DFT results

We ran r2SCAN+SOC on tetragonal FeRhPt [No. 107] ([001], [100] shear strain component = +3.6%) (remark: not the ground state) and found that its total magnetic moment per atom is 1.37 μB/atom.

When monoclinic MnV2S2Se2 [No. 12] (ferromagnetic alignment) is calculated with MGGAC, the total magnetic moment per atom is 0.90 μB/atom.

We ran r2SCAN+D3(BJ) on trigonal Cu3Nb2S8 [No. 164] (lattice parameters set to Pd3Nb2S8 values) and found that its total magnetic moment per atom is 0.23 μB/atom.

We ran DFT-HSE06 on CrGa3 [I4/mmm] (on the lattice of CrAl3) and found that its total magnetic moment per atom is 0.83 μB/atom.